First-principles data

Q: What does r2SCAN give for SrY$_{3}$Rh$_{8}$ (R3m, #160) (remark: metallic, and in good metals electrons carry most of the heat)?
A: The bulk over shear modulus is 2.64, the longitudinal sound speed is 5.03 km/s, the transverse sound speed is 2.53 km/s, the mean sound speed is 2.83 km/s, the Debye temperature is 323 K and the minimum lattice thermal conductivity is 0.82 W/(m K).

Task: estimate the r2SCAN+rVV10 result for Ag$_{7}$SbTe$_{6}$ (R3, #146) (remark: metallic, and in good metals electrons carry most of the heat).
Answer: bulk over shear modulus 3.63, longitudinal sound speed 2.75 km/s, transverse sound speed 1.23 km/s, mean sound speed 1.39 km/s, Debye temperature 140 K and minimum lattice thermal conductivity 0.33 W/(m K)

Q: What does r2SCAN+rVV10 give for C10H11CoNO8 (P2_1)?
A: The bulk over shear modulus is 1.80, the longitudinal sound speed is 5.08 km/s, the transverse sound speed is 2.87 km/s, the mean sound speed is 3.19 km/s, the Debye temperature is 463 K and the minimum lattice thermal conductivity is 1.4 W/(m K).

Task: estimate the r2SCAN result for La$_{3}$Ag (Imm2, #44) (remark: metallic, and in good metals electrons carry most of the heat).
Answer: bulk over shear modulus 2.60, longitudinal sound speed 2.77 km/s, transverse sound speed 1.40 km/s, mean sound speed 1.57 km/s, Debye temperature 147 K and minimum lattice thermal conductivity 0.31 W/(m K)

Task: estimate the r2SCAN+U result for Mn2Fe3V(PO4)6 (R3).
Answer: bulk over shear modulus 2.38, longitudinal sound speed 7.92 km/s, transverse sound speed 4.11 km/s, mean sound speed 4.60 km/s, Debye temperature 594 K and minimum lattice thermal conductivity 1.7 W/(m K)

Task: estimate the r2SCAN result for Na$_{2}$Ba$_{2}$SrAl$_{4}$F$_{20}$ (P2$_{1}$/c, #14).
Answer: bulk over shear modulus 2.25, longitudinal sound speed 5.19 km/s, transverse sound speed 2.74 km/s, mean sound speed 3.06 km/s, Debye temperature 389 K and minimum lattice thermal conductivity 1.1 W/(m K)

Q: What does r2SCAN give for CaAg$_{2}$Au$_{4}$Al (R$\bar{3}$m, #166) (remark: metallic, and in good metals electrons carry most of the heat)?
A: The bulk over shear modulus is 8.52, the longitudinal sound speed is 3.07 km/s, the transverse sound speed is 0.98 km/s, the mean sound speed is 1.11 km/s, the Debye temperature is 126 K and the minimum lattice thermal conductivity is 0.40 W/(m K).

Q: What does r2SCAN give for Ba6PtAgIn (P312) (remark: metallic, and in good metals electrons carry most of the heat)?
A: The bulk over shear modulus is 2.50, the longitudinal sound speed is 2.34 km/s, the transverse sound speed is 1.20 km/s, the mean sound speed is 1.34 km/s, the Debye temperature is 108 K and the minimum lattice thermal conductivity is 0.19 W/(m K).